Vacancy-mediated Y diffusion in gold (Fm-3m, cubic) (occupying the Au lattice site, associated with a missing Au atom) was studied in PBEsol on r²SCAN geometries (remark: not checked against measurements), where its E_m (3D) equals 0.60 eV, its highest transition-state energy among the impurity hops, referenced to the ground-state impurity–vacancy complex equals 0.60 eV and its E_b(solute–vacancy), with E_b > 0 for attraction equals 0.02 eV.